Calculated properties

Q: What does r2SCAN give for a Zn atom (neighbours O at 1.95, 1.97, 2.03 and 2.04 Å; nearest metal Zn at 2.87 Å) in amorphous oxide of In and Zn in the atomic ratio 1:3 (defect-free, quenched sample 1) (remark: not checked against measurements; a learned potential made the glass)?
A: The initial-state ΔBE(Zn 1s) vs. the Zn mean in the defect-free film is 0.19 eV.

Task: estimate the r2SCAN+rVV10 result for one HCl molecule in hydrogenated a-Si containing 10 atomic percent hydrogen (represented by H$_{12}$Si$_{108}$) (at one cell's lowest site, centred 2.2 Å from the nearest atom of the undisturbed glass, closest contact H to H 2.34 Å, at rest) (remark: a learned potential made the glass; for the intact gas, which may also react with the glass).
Answer: harmonic wavenumber ν̃ of the highest-frequency guest mode in a rigid glass matrix 2430 1/cm, ω$_{harm}$ of the guest (2nd highest mode, fixed host) 320 1/cm, 3rd highest harmonic frequency from the guest-only partial Hessian 280 1/cm, ω$_{harm}$ of the guest (4th highest mode, fixed host) 170 1/cm, ω$_{harm}$ of the guest (5th highest mode, fixed host) 100 1/cm and ω$_{harm}$ of the guest (6th highest mode, fixed host) 80 1/cm

Task: estimate the r2SCAN+rVV10 result for ClF$_3$/m-HfO$_2$($\bar{1}$11), hydroxylated (terminal OH: 2.3 nm⁻², bridging OH: 2.3 nm⁻², H$_2$O: 2.3 nm⁻²) (coverage 0.76 per nm², intact) (remark: partly dissociated, with a bond stretched by over 18%).
Answer: net charge of the adsorbed species by Bader partitioning -0.44 e and ΔE$_{vac}$ on adsorption 0.53 eV

Q: What does rev-vdW-DF2 give for SiIN(CH$_3$)$_2$ on a C54 TiSi$_2$(131) surface terminated by both Si and Ti atoms (indexed with a < b < c) (remark: a bond is so stretched that an adsorbate may be little more than its pieces; some starts fell apart, so it may be short-lived)?
A: The d$_{min}$(N–Ti), adsorbate N to surface Ti is 2.42 Å, the shortest adsorbate-surface Si-Si bond length is 2.34 Å, the d$_{min}$(Si–Ti), adsorbate Si to surface Ti is 2.67 Å, the d$_{min}$(I–Ti), adsorbate I to surface Ti is 2.72 Å, the adsorbate C–N bond length is 1.48 Å and the adsorbate N–Si bond length is 1.80 Å.

Q: What does PW6B95-D3(BJ)//ωB97X-D3(BJ) give for the gas-phase oxidative addition Ru(C2H5)Cp(CO) + SiH2Cl2 → Ru(SiH2Cl)(C2H5)CpCl(CO) (remark: the same calculation in ωB97M-V missed its lab check on activation energies; part of the path wasn't followed, so the barrier may be higher)?
A: The singlet TS enthalpy relative to isolated reactants (T = 298 K) is 10.5 kJ/mol.

Q: What does PBEsol ΔSCF on r2SCAN+rVV10 geometries give for an N atom (in C2H8NSi; bonded to 2 C and Si; accepting an H bond from O) of the adsorbed product of the step O-SiH(NMe2)2* → O-SiH2(NMe2)* + MeN=CH2 (earlier: SiH(NMe2)3 binds at O-H and loses NMe2 as HNMe2) on amorphous SiO$_2$ with 4.1 OH groups/nm² (coverage 0.69 per nm²) (remark: its lab check passed, but had no case like this; one small patch, and a learned potential made the glass; the surface is metastable, as it has a lower form; the product may have lower forms)?
A: The binding energy E$_b$ of the nitrogen 1s level with respect to the vacuum level of the surface without adsorbates (calibrated to one measured line) is 404.96 eV.

Q: What does LDA + Kubo-Greenwood on PBEsol geometries give for silicon atoms randomly occupying cobalt lattice sites in Co (P6$_3$/mmc) (12.0 per 100 lattice sites, begun with parallel moments, atoms at rest, averaged over directions) (remark: not checked against measurements)?
A: The residual resistivity ρ_↑ of the spin channel parallel to the initial magnetic moments is 61 μΩ-cm and the spin-resolved residual resistivity for spin opposite to the starting magnetization is 200 μΩ-cm.

Task: estimate the HSE06 on r2SCAN geometries result for a Ga atom (bonded to 6 O; to 5 O without the defect; 2.63 Å from the defect) at interstitial H (charge -1; as a hydroxyl; nearest metals In at 2.6 Å, Ga at 2.6 Å, In at 2.8 Å, In at 2.8 Å and In at 3.1 Å) in amorphous In-Ga oxide (In:Ga = 3:1) (remark: such values missed their lab check; a learned potential made the glass; it may ionize in a larger cell; metals trap two of the electrons, and in HSE06 such forms are almost never as stable as charge +1; includes a lasting rearrangement of the glass).
Answer: ⁷¹Ga QCC (C_Q) 13.1 MHz

Task: estimate the optB88-vdW//rev-vdW-DF2 result for the reaction chain-C6* → 2 CCC* on Al/Co-terminated CoAl(110) (chain-C6: a chain of bare carbon atoms) (remark: the same calculation in rev-vdW-DF2 missed its lab check).
Answer: activation barrier relative to the adsorbed reactant 1.79 eV

Q: What does ωB97M-V//ωB97X-D3(BJ) give for gaseous RhCp (remark: the singlet is spin-contaminated, so the true gap may be twice this)?
A: The singlet energy relative to the triplet is 27.8 kJ/mol.

Q: What does RPBE//rev-vdW-DF2 give for CH$_4$ on the CH$_3$-modified RuAl(100) slab (aluminum termination, initial CH$_3$ surface density 7.4 per nm²) (1.07 nm² cell) (remark: the same calculation in rev-vdW-DF2 missed its lab check on clean surfaces)?
A: The ΔE$_{ads}$ (negative for stable adsorption) is 0.04 eV and the adsorption energy difference from the bare surface (positive if weaker) is 0.00 eV.

Q: What does r2SCAN give for the intrinsic stacking fault lying in the (111) plane of random substitutional fcc Ir$_{0.667}$Ru$_{0.333}$ (without segregation) (remark: rough)?
A: The dilatation normal to the fault is -0.03 Å.

Q: What does transition-state theory on r2SCAN+rVV10 give for the reaction Si-Si + H2O → Si-OH + H-Si of one molecule with one Si-Si bond in amorphous SiOₓ with x = 1.75 (modelled as Si40O70) (at one 2.29 Å bond picked for a low transition state and as typical, with the attacked Si bonded to 3 O and 1 Si, and the leaving Si to 3 O and 1 Si at angles of 100°, 109° and 120° to the bond) (remark: not checked against measurements; the glass is a bond-switching model; other bonds change too; no tunnelling or back reaction)?
A: The common logarithm of the preexponential factor A in s⁻¹ (T = 900 °C, zero-point contribution included) is 13.5.

Q: What does HSE06 give for wurtzite GaN containing 25 at.% yttrium relative to total cations (stress-free, one quasi-random Ga36Y12N48 cell) (remark: the same calculation in r2SCAN+rVV10 missed its lab check)?
A: The high-frequency dielectric constant perpendicular to the c axis is 5.48 and the ε$_∞$,∥ is 5.54.

Q: What does r2SCAN-D4//ωB97X-D3(BJ) give for the gas-phase dissociative ionization e⁻ + CH2(SiCl3)2 → SiCl3CHSiCl3 + H⁺ + 2 e⁻ (parent molecule: bis(trichlorosilyl)methane) (remark: not checked against measurements)?
A: The thermochemical threshold E$_{th}$(0 K) is 17.66 eV.

Task: estimate the r2SCAN-D4//ωB97X-D3(BJ) result for ReH⁺ formation from gas-phase ReH$_2$ (e⁻ + ReH$_2$ → ReH⁺ + H + 2e⁻) (remark: not checked against measurements; a ground state's spin is unsure).
Answer: thermochemical threshold E$_{th}$(0 K) 10.05 eV